Calculated properties

ωB97M-V//ωB97X-D3(BJ) run on gas-phase dissociation TiH(NHMe)3⁻ → TiH(NHMe)2 + NHMe⁻ (remark: not checked against measurements) finished: ΔE_diss(0 K) = 3.58 eV